Computed values

Formula & Space group & Method & Mean density of states in a window of roughly ±0.2 eV centred on EF [states/eV per atom] \\
\hline
hafnium zirconium nitride Hf3Zr3N4 & C2/m, #12 & DFT-PBE & 0.416 \\